tetragonal ZrSiO<sub>4</sub> (zirconium silicate) (space group I4<sub>1</sub>/amd, No. 141), fluorine atom occupying an oxygen lattice site neighboring an yttrium atom occupying a zirconium lattice site, charge +1, spin 1/2, about C1 symmetry, nucleus: Zr with 8 O at 2.07 to 2.31 Å, 2.2 Å from the atom with the most spin / PBEsol on HSE06 geometries / ⁹¹Zr quadrupole coupling constant C<sub>Q</sub>: -16.3 MHz / site spin magnetisation (Voronoi-cell integration): -0.008 electrons